Calculated properties

When ZnSc₂GdN (#123) is calculated with PBEsol+U+D3(BJ), the polycrystalline shear wave velocity is 3.433 km/s and the θ_D from elastic constants is 434.8 K.
When Pd₆MnV (#123) (at 10 GPa) is calculated with GGA-PBEsol, the polycrystalline shear wave velocity is 2.961 km/s and the θ_D from elastic constants is 414.1 K.